Calculated properties

Calculations on one N2 molecule on free-standing monolayer h-BN with a ten-atom hole (two fused rings) whose 8 rim atoms each carry one H (at the permeation transition state, relaxed defect with two inequivalent sides, one labeled upper) with r²SCAN+rVV10 yield a height of its centre of mass above the sheet's mid-plane of 0.03 Å, a lateral distance of its centre of mass from the defect's centre of 0.18 Å, an acute angle between the molecule's axis and the sheet's normal of 23 degrees, a Bader charge of the molecule of -0.01 e, a shortest distance from the molecule's N to the sheet's H of 2.42 Å and a N-N bond length in the molecule of 1.099 Å.